We ran r²SCAN on tetragonal InPdSc$_{2}$ (P4/mmm) and found that its enthalpy of formation is -0.73 eV atom⁻¹. We ran r²SCAN on YZn2Ga (Amm2) and found that its electronic DOS at the Fermi energy is 0.31 per eV per atom. When Ce4US10 (I4/m) is calculated with r²SCAN, the computed E$_{g}$^dir is 0.25 eV and the computed energy gap including spin-orbit interaction is 0.19 eV. We ran r²SCAN on rhombohedral B$_{6}$BaKO$_{12}$Y (R3) and found that its effective mass of electrons in the (001) plane is 0.69 m0 and its m$_{e}$* along c is 0.44 m0. When tetragonal CeSi$_{2}$ (I4$_{1}$/amd) is calculated with r²SCAN, the net magnetization is 0.30 μB/atom. When rhombohedral N$_{2}$PuU (R$\bar{3}$m) is calculated with r²SCAN, the number of electrons in occupied 5f states per Pu atom is 5.2, the plutonium 5f band centre (filled states only, Fermi level at zero) is -1.08 eV, the number of electrons in occupied 2p states per N atom is 3.7 and the nitrogen 2p band centre (filled states only, Fermi level at zero) is -3.58 eV. When trigonal Ga$_{2}$NiSe$_{4}$ (P$\bar{3}$m1) is calculated with r2SCAN+rVV10, the bulk/shear modulus ratio is 1.71, the longitudinal acoustic velocity is 3.63 km s⁻¹, the shear-wave speed c$_{s}$ is 2.08 km s⁻¹, the Debye sound velocity v$_{D}$ is 2.31 km s⁻¹, the Debye temperature θ$_{D}$ is 244 K and the κ$_{min}$ is 0.54 W m-1 K-1. When orthorhombic Al$_{4}$Ba$_{2}$CuPd (Amm2) is calculated with r²SCAN, the palladium electric field gradient (V$_{zz}$) is 6.95 ×10²¹ V/m², the Pd quadrupolar asymmetry parameter η$_{Q}$ is 0.22, the Pd NQCC (absolute value) is 111 MHz, the highest NQR transition frequency for Pd is 32.9 MHz, the copper electric field gradient (V$_{zz}$) is 2.08 ×10²¹ V/m² and the Cu quadrupolar asymmetry parameter η$_{Q}$ is 0.86. When monoclinic Ag$_{6}$In$_{5}$Mg (C2/m) is calculated with r²SCAN, the volume is 20.2 Å^3/atom. We ran r2SCAN + SOC on spinel Al$_{2}$MgS$_{4}$ and found that its spin-orbit-induced spin splitting in the valence band is 0.00 meV, its linear-in-k valence-band spin-splitting parameter is 0.00 eV Å, its split-off gap in the conduction band is 0.007 eV, its conduction-band spin splitting Δ$_{c}$ is 0.00 meV and its conduction band spin splitting parameter α$_{c}$ is 0.00 eV Å. When orthorhombic RhZr (Cmcm) is calculated with r²SCAN, the PDOS(E$_{F}$) of zirconium 4d orbitals per eV per atom of Zr is 0.36 and the PDOS(E$_{F}$) of rhodium 4d orbitals per eV per atom of Rh is 0.22. When orthorhombic BaCa$_{2}$O$_{5}$Pt (Immm) is calculated with r²SCAN, the electron effective mass m* is 0.34 m0.